With r²SCAN, we obtain for ScAl2CON [R-3m] a position of the strongest infrared absorption band of 633 1/cm, a highest infrared intensity among the vibrational modes of 2827 km/mol, a summed IR intensity ΣI_IR of 8824 km/mol and a max. polar LO freq. of 833 1/cm.
Calculations on ScGaTe3 (scandium gallium telluride) [Pnma] with r2SCAN+rVV10 and r2SCAN yield a position of the strongest infrared absorption band of 181 1/cm, a highest infrared intensity among the vibrational modes of 588 km/mol, a summed IR intensity ΣI_IR of 1374 km/mol and a max. polar LO freq. of 266 1/cm.
With r2SCAN+rVV10 and r2SCAN, we obtain for Sc(NH3)Cl3 [P-1] a position of the strongest infrared absorption band of 3414 1/cm, a highest infrared intensity among the vibrational modes of 581 km/mol, a summed IR intensity ΣI_IR of 3081 km/mol and a max. polar LO freq. of 3506 1/cm.
With r²SCAN, we obtain for NdBi2O4Br [P4/mmm] a position of the strongest infrared absorption band of 264 1/cm, a highest infrared intensity among the vibrational modes of 5020 km/mol, a summed IR intensity ΣI_IR of 7355 km/mol and a max. polar LO freq. of 522 1/cm.
With r²SCAN, we obtain for Y4Zr3O12 (yttrium zirconium oxide) [P-1] a position of the strongest infrared absorption band of 340 1/cm, a highest infrared intensity among the vibrational modes of 2915 km/mol, a summed IR intensity ΣI_IR of 20083 km/mol and a max. polar LO freq. of 715 1/cm.
Calculations on half-Heusler LiZnAs [F-43m] with r²SCAN yield a position of the strongest infrared absorption band of 333 1/cm, a highest infrared intensity among the vibrational modes of 527 km/mol, a summed IR intensity ΣI_IR of 939 km/mol and a max. polar LO freq. of 361 1/cm.
Calculations on SrPdRhO6 (strontium palladium rhodium oxide) [P312] with r2SCAN and HSE06 yield a position of the strongest infrared absorption band of 501 1/cm, a highest infrared intensity among the vibrational modes of 4663 km/mol, a summed IR intensity ΣI_IR of 8793 km/mol and a max. polar LO freq. of 642 1/cm.
Calculations on Ag6SeSF2 [P1] with r²SCAN yield a position of the strongest infrared absorption band of 260 1/cm, a highest infrared intensity among the vibrational modes of 221 km/mol, a summed IR intensity ΣI_IR of 1469 km/mol and a max. polar LO freq. of 303 1/cm.
Calculations on o-SiP2 [Pbam] with r2SCAN+rVV10 and r2SCAN yield a position of the strongest infrared absorption band of 490 1/cm, a highest infrared intensity among the vibrational modes of 197 km/mol, a summed IR intensity ΣI_IR of 497 km/mol and a max. polar LO freq. of 540 1/cm.
With r2SCAN+U and HSE06, we obtain for Zn2NiAsO6 [C2/c] a position of the strongest infrared absorption band of 405 1/cm, a highest infrared intensity among the vibrational modes of 1289 km/mol, a summed IR intensity ΣI_IR of 6111 km/mol and a max. polar LO freq. of 788 1/cm.
Calculations on MnTi2GeO6 [R3] with r2SCAN+U and HSE06 yield a position of the strongest infrared absorption band of 284 1/cm, a highest infrared intensity among the vibrational modes of 5286 km/mol, a summed IR intensity ΣI_IR of 14468 km/mol and a max. polar LO freq. of 736 1/cm.
Calculations on Sr6YAl(BO3)6 [R-3] with r²SCAN yield a position of the strongest infrared absorption band of 1220 1/cm, a highest infrared intensity among the vibrational modes of 5709 km/mol, a summed IR intensity ΣI_IR of 23338 km/mol and a max. polar LO freq. of 1355 1/cm.
Calculations on CuInTeS [Cc] with r2SCAN+rVV10 and r2SCAN yield a position of the strongest infrared absorption band of 295 1/cm, a highest infrared intensity among the vibrational modes of 214 km/mol, a summed IR intensity ΣI_IR of 851 km/mol and a max. polar LO freq. of 316 1/cm.
With r2SCAN+U, we obtain for AgCoPdO4 (silver cobalt palladium oxide) [Imma] a position of the strongest infrared absorption band of 534 1/cm, a highest infrared intensity among the vibrational modes of 834 km/mol, a summed IR intensity ΣI_IR of 3612 km/mol and a max. polar LO freq. of 649 1/cm.
With r²SCAN, we obtain for Ca6N2Se3 [R-3c] a position of the strongest infrared absorption band of 339 1/cm, a highest infrared intensity among the vibrational modes of 2447 km/mol, a summed IR intensity ΣI_IR of 7712 km/mol and a max. polar LO freq. of 555 1/cm.
Calculations on MgTiSiO5 [Cc] with r²SCAN yield a position of the strongest infrared absorption band of 863 1/cm, a highest infrared intensity among the vibrational modes of 1261 km/mol, a summed IR intensity ΣI_IR of 10511 km/mol and a max. polar LO freq. of 1048 1/cm.
Calculations on RbCuPdF5 (rubidium copper palladium fluoride) [Pnma] with r2SCAN and HSE06 yield a position of the strongest infrared absorption band of 485 1/cm, a highest infrared intensity among the vibrational modes of 589 km/mol, a summed IR intensity ΣI_IR of 1456 km/mol and a max. polar LO freq. of 579 1/cm.
Calculations on β-Mg2P2O7 [C2/m] with r²SCAN yield a position of the strongest infrared absorption band of 1080 1/cm, a highest infrared intensity among the vibrational modes of 1603 km/mol, a summed IR intensity ΣI_IR of 8278 km/mol and a max. polar LO freq. of 1244 1/cm.
Calculations on Li2GeF6 [P4_2/mnm] with r²SCAN yield a position of the strongest infrared absorption band of 337 1/cm, a highest infrared intensity among the vibrational modes of 626 km/mol, a summed IR intensity ΣI_IR of 2522 km/mol and a max. polar LO freq. of 686 1/cm.
Calculations on Na3As (sodium arsenide) [P6_3/mmc] with r²SCAN yield a position of the strongest infrared absorption band of 120 1/cm, a highest infrared intensity among the vibrational modes of 307 km/mol, a summed IR intensity ΣI_IR of 621 km/mol and a max. polar LO freq. of 224 1/cm.
With r²SCAN, we obtain for perovskite DyGaO3 a position of the strongest infrared absorption band of 318 1/cm, a highest infrared intensity among the vibrational modes of 926 km/mol, a summed IR intensity ΣI_IR of 3893 km/mol and a max. polar LO freq. of 657 1/cm.
Calculations on Sr3TaAs3O [Pnma] with r2SCAN+rVV10 and r2SCAN yield a position of the strongest infrared absorption band of 673 1/cm, a highest infrared intensity among the vibrational modes of 676 km/mol, a summed IR intensity ΣI_IR of 2492 km/mol and a max. polar LO freq. of 694 1/cm.
Calculations on SrGdCuSe3 (strontium gadolinium copper selenide) [Pnma] with r2SCAN+rVV10 and PBEsol yield a position of the strongest infrared absorption band of 144 1/cm, a highest infrared intensity among the vibrational modes of 333 km/mol, a summed IR intensity ΣI_IR of 1186 km/mol and a max. polar LO freq. of 204 1/cm.
With r²SCAN, we obtain for Ca3Al2Si3O12 [Ia-3d] a position of the strongest infrared absorption band of 438 1/cm, a highest infrared intensity among the vibrational modes of 4489 km/mol, a summed IR intensity ΣI_IR of 15043 km/mol and a max. polar LO freq. of 1001 1/cm.